Simulation summary

Within r²SCAN, the neutral v(Ta) defect (next to 2 Ti) in Pt2Ta5Ti (P-4m2) (32-site supercell) is found to have a maximum displacement of a host atom from its unrelaxed position of 0.161 Å. Within TPSS, IrPTe (Pmn21) is found to have a theoretical minimum vertical band gap of 1.206 eV. Within HSEsol, the (010) surface of Ti2Al (Pnma) (9.0 Å film) (remark: doubtful: it includes the strain energy of another functional's geometry) is found to have a surface formation energy of 2.31 J m-2. PtNiNb2 (C2/m) was studied in DFT-LDA, where its N(E) within ~0.4 eV of E_F equals 0.944 states/eV per atom. Rh12Nb3Ta (Im-3m) was studied in r²SCAN, where its density equals 12.14 g/cm3, its mean nearest-neighbour distance equals 2.736 Å, its unit cell dimension a equals 7.738 Å, its mean interatomic distance between tantalum and its 12 nearest neighbouring atoms equals 2.736 Å and its mean interatomic distance between niobium and its 12 nearest neighbouring atoms equals 2.736 Å. The neutral v(Ru) defect in Zn5Ag2Ru (Fmmm) (32-site supercell) was studied in r²SCAN, where its N(E) within ~0.4 eV of E_F equals 0.328 states/eV per atom. Within r²SCAN, Au4Sr2Ge3Sb (C222) is found to have a unit cell dimension a of 6.406 Å, a unit-cell parameter b of 6.407 Å and a c-axis length of 11.01 Å. The neutral v(Y) defect in Sn3GaPd4Y2 (P-4m2) (30-atom cell, chemical potentials of the pure elements) was studied in GGA-PBEsol, where its formation energy equals 3.55 eV.